First-principles data

non-crystalline Ga-Zn oxide of metal composition Ga:Zn = 5:1, Ga atom (bonded to 4 O; 3.99 Å from the defect) at an O vacancy holding one H (charge +1; as H on metal; the missing O was bonded to 3 Ga; nearest metals Ga at 1.6 Å, Ga at 1.9 Å, Ga at 3.0 Å, Ga at 3.2 Å and Ga at 3.6 Å) | r2SCAN (remark: not checked against measurements; a learned potential made the glass; includes a lasting rearrangement of the glass; without the cell's charged background, about 0.2 eV higher per unit of positive charge; with the core hole its sign may differ) | initial-state ΔBE(Ga 1s) vs. the Ga mean in the defect-free film: 0.22 eV | initial-state Ga 1s core-level shift (CLS) from the same atom's binding energy in the pristine structure: 0.15 eV
amorphous In-Ga-Zn oxide (In:Ga:Zn = 1:4:1), Ga atom (bonded to 4 O; 2.80 Å from the defect) at interstitial H (charge -1; as a hydroxyl; nearest metals Ga at 2.5 Å, Ga at 2.6 Å, In at 2.8 Å, Ga at 2.8 Å and Ga at 3.6 Å) | r2SCAN (remark: not checked against measurements; a learned potential made the glass; metals trap two of the electrons, and in HSE06 such forms are almost never as stable as charge +1; without the cell's charged background, about 0.2 eV higher per unit of positive charge; with the core hole its sign may differ) | initial-state ΔBE(Ga 1s) vs. the Ga mean in the defect-free film: -0.04 eV | initial-state Ga 1s core-level shift (CLS) from the same atom's binding energy in the pristine structure: -0.12 eV
non-crystalline In-Ga oxide of metal composition In:Ga = 1:5, Ga atom (bonded to 4 O; 3.44 Å from the defect) at interstitial H (charge -1; as a hydroxyl; nearest metals Ga at 2.6 Å, In at 2.7 Å, Ga at 2.8 Å, Ga at 3.1 Å and Ga at 3.2 Å) | r2SCAN (remark: not checked against measurements; a learned potential made the glass; metals trap two of the electrons, and in HSE06 such forms are almost never as stable as charge +1; includes a lasting rearrangement of the glass; without the cell's charged background, about 0.2 eV higher per unit of positive charge; with the core hole its sign may differ) | initial-state ΔBE(Ga 1s) vs. the Ga mean in the defect-free film: -0.41 eV | initial-state Ga 1s core-level shift (CLS) from the same atom's binding energy in the pristine structure: -0.15 eV
a-InGaZnO (In:Ga:Zn = 1:2:1), Ga atom (bonded to 5 O; 2.91 Å from the defect) at interstitial H (charge -1; as a hydroxyl; nearest metals Zn at 2.5 Å, Zn at 2.5 Å, Ga at 2.6 Å, Ga at 2.6 Å and Ga at 2.9 Å) | r2SCAN (remark: not checked against measurements; a learned potential made the glass; metals trap two of the electrons, and in HSE06 such forms are almost never as stable as charge +1; includes a lasting rearrangement of the glass; without the cell's charged background, about 0.2 eV higher per unit of positive charge; with the core hole its sign may differ) | initial-state ΔBE(Ga 1s) vs. the Ga mean in the defect-free film: 0.30 eV | initial-state Ga 1s core-level shift (CLS) from the same atom's binding energy in the pristine structure: 0.28 eV
non-crystalline In-Ga oxide of metal composition In:Ga = 1:2, Ga atom (bonded to 4 O; 3.74 Å from the defect) at interstitial H (charge +1; as a hydroxyl; nearest metals Ga at 2.5 Å, In at 2.9 Å, In at 2.9 Å, Ga at 3.0 Å and Ga at 3.2 Å) | r2SCAN (remark: not checked against measurements; a learned potential made the glass; the structure isn't a minimum in HSE06; without the cell's charged background, about 0.2 eV higher per unit of positive charge; with the core hole its sign may differ) | initial-state ΔBE(Ga 1s) vs. the Ga mean in the defect-free film: 0.39 eV | initial-state Ga 1s core-level shift (CLS) from the same atom's binding energy in the pristine structure: 0.04 eV